LDA gives Se substituting for Br in a sheet of ScBr3 (4.17% Se) a VBM depth below vacuum of 6.84 eV.
r2SCAN predicts that a neutral O vacancy (2-fold site) in BaCaTa2O6 in P4/mmm (30-atom cell) has a mean density of states in a window of roughly ±0.4 eV centred on E<sub>F</sub> of 0.231 states/eV per atom.
TASK gives a neutral O interstitial in In4Ga4Se7Te in Pm (32-atom cell) a theoretical widest DOS gap near the Fermi level E<sub>F</sub> of 1.660 eV and a theoretical HOMO-LUMO gap of 1.660 eV.
r2SCAN0 predicts that the point defect Vac<sub>Cd</sub><sup>×</sup> (site 3 of 4) in MgCd<sub>4</sub>S<sub>3</sub>Se<sub>2</sub> in P1 (30-atom cell) has a total spin magnetic moment of the cell of 2 μ_B.
HSE06 gives wolframite-type ScTaO4 in P2/c a median energy of optical excitations of 10.05 eV.
r2SCAN+SOC predicts that MoRu<sub>6</sub> in C2/m has a volume of 13.9 A^3/atom.
N12-SX gives the point defect Vac<sub>S</sub><sup>×</sup> (site 4 of 4) in a sheet of ScPS<sub>4</sub> (36-atom cell) (remark: doubtful) a VBM depth below vacuum of 6.68 eV.
PBEsol gives Cu substituting for Si in Sc5Si3 in P63/mcm (1 in 12) a mean density of states in a window of roughly ±0.4 eV centred on E<sub>F</sub> of 0.786 states/eV per atom.